With DFT (r2SCAN), we obtain for Zn substituting for Sn in Y10In3Sn3 (space group P-62m) (1 in 6) a lattice constant a of 8.947 Å, a lattice constant c of 6.666 Å, a mean distance from the doped site to its 11 nearest neighbours of 3.352 Å and a change in volume per atom of -0.721 %.
Calculations on Sc5CO5 (100) (space group C2/m, No. 12) (slab thickness = 4.7 Å) with HSEsol (remark: doubtful: it includes the strain energy of another functional's geometry) yield a surface energy of 2.9 J/m².
Calculations on AgIn4Ni (space group P4/mmm, No. 123) with PET-OMat-S (machine-learned potential) yield a volume of 21 Å³ per atom.
With DFT (LDA), we obtain for BiIn4Sb3O8 (space group R-3m, No. 166) (remark: doubtful: it includes the strain energy of another functional's geometry) an energy of mixing from InBiO2 and InSbO2 in the R-3m structure of -1.085 meV/atom.
With r2SCAN+D3(BJ), we obtain for an ultrathin sheet of UNI (space group P4/nmm, No. 129) (layer number N = 1) (remark: doubtful) a density of states within about 0.2 eV of the Fermi level of 0.561 states/eV per atom and a spin polarisation near the Fermi level of 100 %.
With PET-MAD-S 1.6 (machine-learned potential), we obtain for In2Rh3Mg (110) (space group P4/mmm, No. 123) (slab thickness = 4.5 Å) a surface energy of 1.5 J/m².
Calculations on Hg substituting for Ag (site 1 of 3) in CsAg3F6 (space group P1) (1 in 9) with DFT (PBEsol) (remark: doubtful) yield a net spin moment of the cell of 0.467 μB and a largest spin moment on one atom of 0.114 μB.
With MACE-MPA-0 (machine-learned potential), we obtain for W4V8Zr4C5N3 (space group Fmm2, No. 42) a volume of 12 Å³ per atom.
Calculations on MoHfSi (10-10) (space group P-62m, No. 189) (slab thickness = 18.2 Å) with HSEsol yield a calculated band gap of 0.0 eV.
Calculations on Ga substituting for Te in a sheet of TeSe2 (1 in 16) with DFT (PBEsol) yield a work function of 5.5 eV.
With hybrid DFT (HSE06), we obtain for a neutral nitrogen interstitial defect in GaZn2 (space group I4/mmm, No. 139) (27-atom supercell) a density of states within about 0.4 eV of the Fermi level of 0.221 states/eV per atom.
With DFT (r2SCAN), we obtain for a neutral Te vacancy (site 6 of 7) in Ge2Sb4SeTe7 (space group Pm) (28-atom cell, from the pure elements) (remark: doubtful: it includes the strain energy of another functional's geometry) a formation energy of 1.4 eV.
Calculations on Ca substituting for Y in YGa5Al (space group P4/mmm) (16.7% Ca) with DFT (PBEsol) (remark: doubtful: the k-mesh, or the interpolation on it, may be too coarse) yield a density of states within about 0.4 eV of the Fermi level of 0.348 states/eV per atom.
With DFT (PBEsol), we obtain for boron on the silicon site (site 1 of 2) in MoTa2Si2C5 (space group P3m1, No. 156) (1 of 8 replaced) a density of states within about 0.4 eV of the Fermi level of 0.439 states/eV per atom.
Calculations on Ge substituting for S in In2S3 (space group R-3c) (1 in 18) with DFT (r2SCAN) yield a mean distance from the doped site to its 4 nearest neighbours of 2.741 Å and a change in volume per atom of 3.756 %.
Calculations on Ge substituting for In in In2HfSiO7 (space group Cm) (1 in 6) with DFT (r2SCAN) yield a substitution energy of 2.3 eV.
With r2SCAN+D3(BJ), we obtain for a neutral missing platinum atom (site 1 of 3) in Pt3V2Se5Te5 (space group P1, No. 1) (pure-element reservoirs, 30-atom supercell) a formation energy of 2.0 eV.
Calculations on a neutral missing strontium atom in In6IrSr (space group Pmma, No. 51) (pure-element reservoirs, 32-atom supercell) with DFT (PBEsol) yield a formation energy of 2.2 eV.
Calculations on ruthenium on the iridium site in Ir2MoMg (space group P4/mmm, No. 123) (1 of 16 replaced) with hybrid DFT (HSE06) yield a substitution energy of 0.9 eV.
With DFT (PBEsol), we obtain for the (010) surface of Nb8Ge (space group Fmmm) (9.7 Å film) a density of states within about 0.2 eV of the Fermi level of 1.093 states/eV per atom.
With EV93, we obtain for CoPdAg2F6 (space group P-1, No. 2) a largest spin moment on one atom of 2.723 μB.
Calculations on InIr2W (110) (space group P4/mmm, No. 123) (slab thickness = 4.0 Å) with DFT (PBEsol) yield a surface energy of 2.5 J/m².
Calculations on B5N4P (space group I-4, No. 82) with DFT (PBEsol) yield a lowest optical phonon at the zone centre (negative if imaginary) of 496.1 cm⁻¹.
Calculations on Y3ScAl4 (space group P4/mmm) with hybrid DFT (HSE06) (remark: doubtful: it includes the strain energy of another functional's geometry) yield a formation energy of -0.5 eV per atom.
With DFT (PBEsol), we obtain for Sc6Te4S (space group C2/m, No. 12) a transverse speed of sound in a polycrystal of 2.367 km/s and an elastic Debye temperature of 272.2 K.
Calculations on Pb2Pt5Hf (space group I4/mmm, No. 139) with PET-OMat-S (machine-learned potential) (remark: doubtful: the cell and its end members may not have kept one structure) yield an energy of mixing from Hf3Pb and Pt3Pb in the Pm-3m structure of -219.6 meV/atom.
With DFT (LDA), we obtain for ruthenium on the cobalt site in Co2CaSiP (space group I4mm, No. 107) (1 of 10 replaced) a density of states within about 0.4 eV of the Fermi level of 0.598 states/eV per atom.
With HISS, we obtain for Ga3InBP5 (space group R3m, No. 160) a calculated band gap of 1.2 eV.
Calculations on ZnCu2Au (space group F222, No. 22) with PET-MAD-S 1.6 (machine-learned potential) yield a bulk modulus of 126 GPa.
Calculations on a neutral missing zinc atom in Zn2AuY3 (space group P4/mmm, No. 123) (pure-element reservoirs, 24-atom supercell) with mBEEF (remark: doubtful: it includes the strain energy of another functional's geometry) yield a formation energy of 1.5 eV.
With DFT (r2SCAN), we obtain for Ti2CrTe4 (110) (space group C2/m, No. 12) (slab thickness = 10.8 Å) (remark: doubtful: it includes the strain energy of another functional's geometry) a surface energy of 0.4 J/m².
With hybrid DFT (HSE06), we obtain for Au2GeBi2 (110) (space group P-1, No. 2) (slab thickness = 7.7 Å) a calculated band gap of 0.0 eV.